DFT results

| Formula | System | Method | Remark | Change in the ferromagnetic slab's spin magnetic moment on monolayer formation [μB per molecule] |
|---|---|---|---|---|
| Co(0001) (clean surface) | ordered monolayer of the phosphonic acid C10H6F17O3P (R-PO(OH)2 → RPO3* + H2, R = 1H,1H,2H,2H-perfluorodecyl), 2-molecule cell, 3.81 molecules/nm² | rev-vdW-DF2 | not checked against measurements; uncertain by about 0.2 μB | 0.2 |
| Ni(111) (clean surface) | ordered monolayer of the alkyne C20H38 (R-C≡CH → RCC* + ½ H2, R = octadecyl), 1-molecule cell, 3.85 molecules/nm² | BEEF-vdW on rev-vdW-DF2 geometries | not checked against measurements; uncertain by about 0.2 μB | -1.2 |